| formula | space group | system | theory | remark | result |
|---|---|---|---|---|---|
| U$_3$Si$_2$B$_2$ | I4/mmm, #139 | - | r²SCAN | - | average DOS within approximately ±0.2 eV of the Fermi level 1.077 states/eV per atom; near-E$_F$ spin polarization 26.67 %; largest single-site spin moment (m$_{max}$) 1.427 μB |
| In$_3$La | Pm$\bar{3}$m, #221 | using the CaIn$_3$ cell parameters | WC | doubtful | average DOS within approximately ±0.2 eV of the Fermi level 0.587 states/eV per atom; avg. Fermi velocity v$_F$ 4.611 10⁵ m/s |
| Sn$_3$Se$_2$Te | P$\bar{3}$m1, #164 | initially P$\bar{3}$m1 | rev-vdW-DF2 | - | average volume per atom 28.9 A^3/atom |
| AuFeSb$_4$ | P2/m, #10 | biaxial ε$_∥$ = +3%, (001) plane | WC | - | average DOS within approximately ±0.2 eV of the Fermi level 0.686 states/eV per atom; strain energy 21.53 meV per atom; mean in-plane stress σ$_∥$ (positive = tensile) 4.595 GPa |